DFT results

TaTi2SiC4 (P3m1), at a pressure of 4.5 GPa; TPSS; density of electronic states g(E) within roughly 0.2 eV on either side of the Fermi level 0.459 states/eV per atom
RbLiI2 (Cmcm); MACE-MPA-0 (machine-learned potential); E_form -1.49 eV/atom
CaRuCu2 (R3m); r²SCAN; calculated energy gap 0.00 eV
Ta2O5 (C2/m); r²SCAN; lowest zone-center optical phonon frequency (negative if imaginary) 93.93 1/cm
AlZn3 (R-3m), +3% biaxial strain in the (0001) plane; LDA; density of electronic states g(E) within roughly 0.2 eV on either side of the Fermi level 0.283 states/eV per atom
Mg8SeSTe6 (Pm); SCAN+rVV10; atomic volume 30.8 Å3/atom
RbBeAs (P-6m2); PET-OMAD-S (machine-learned potential); lowest zone-center optical phonon frequency (negative if imaginary) 89.79 1/cm; average lattice thermal conductivity at room temperature 7.521 W m⁻¹ K⁻¹; lattice thermal conductivity perpendicular to the c axis at room temperature 10.15 W m⁻¹ K⁻¹; c-axis phonon thermal conductivity κph at room temperature 2.268 W m⁻¹ K⁻¹; mean κ_lat of the monoisotopic crystal at room temperature 7.541 W m⁻¹ K⁻¹
GaSiIO6 (P312); r²SCAN; calculated Eg (direct) 2.002 eV
PdPt2Sn4 (Cm); r²SCAN; calculated energy gap 0.00 eV
Sr2AlGa3S4Se4 (Pm); r²SCAN; ⟨ε∞⟩ 5.036; polarization-averaged long-wavelength refractive index 2.244
RhSn2 (Fm-3m), +2% biaxial strain parallel to (001); PBEsol; lowest zone-center optical phonon frequency (negative if imaginary) 130.0 1/cm
SrGeN2O8 (C2/m); HSE06; E_form -0.76 eV/atom
TiNb5 (P-6m2); PET-OMat-S (machine-learned potential); max. Γ phonon freq. (computed cell) 251.9 1/cm
In3GaP3As (Cm), +1.2% biaxial strain in the (001) plane; LDA; atomic volume 24.5 Å3/atom
HgPt3Al8 (Pm-3m); r2SCAN+rVV10; E_form -0.70 eV/atom
Ba10InGa (I4/mmm); PBEsol; compression modulus 11 GPa